HfZrSiPd in Pm, #6 by r²SCAN -> mean distance from the Pd site to its 9 nearest neighbours 2.814 Å